BaSc2Al2O7 (P63/m), at 4.5 GPa / HSE / bulk modulus 161 GPa
MnNi$_7$ (I4/mmm, No. 139) / MEAM (force field) / bulk modulus 183 GPa
neptunium diantimonide (P4/nmm, No. 129) / PET-OMat-S (machine-learned potential) (remark: not the ground state) / bulk modulus 65 GPa
FeCo$_2$Pb (Fm$\bar{3}$m, No. 225) / SevenNet-0 (machine-learned potential) / bulk modulus 163 GPa
BaAg2HfSe4 (I222) / PET-OMAD-S (machine-learned potential) / bulk modulus 35 GPa
Hf$_3$Si$_2$ (P4/mbm, No. 127) / SevenNet-l3i5 (machine-learned potential) / bulk modulus 140 GPa
Pt4Cu3Al (I4/mmm) / MACE-MPA-0 (machine-learned potential) / bulk modulus 186 GPa
Hf5C4P (Immm) / GGA-PBEsol / bulk modulus 219 GPa
Ba$_2$In$_6$Cd (P$\bar{3}$m1, No. 164) / r²SCAN / bulk modulus 38 GPa
LuSb2O4Cl (P4/mmm) / MACE-MPA-0 (machine-learned potential) / bulk modulus 84 GPa
UCoP$_2$ (I4/mmm, No. 139) / GGA-PBEsol / bulk modulus 146 GPa
CdPb$_4$Se$_5$ (I4/mmm, No. 139), in the unit cell of CdSn$_4$Se$_5$ / GGA-PBEsol / bulk modulus 72 GPa
Au4Cu3 (I4/mmm) / GGA-PBEsol / bulk modulus 170 GPa
MgSnF6 (P312) / HSE / bulk modulus 49 GPa
Ru$_2$RhNiAl$_4$ (P4mm, No. 99) / GGA-PBEsol / bulk modulus 203 GPa
TiCr$_2$Pd$_9$ (P4/mmm, No. 123) / MACE-MPA-0 (machine-learned potential) / bulk modulus 159 GPa